Simulation summary

At the ωB97M-V//ωB97X-D3(BJ) level, gaseous SiH2BrI (name: bromoiodosilane) shows a ΔE_relax (cation, neutral geometry → cation geometry) of -0.40 eV.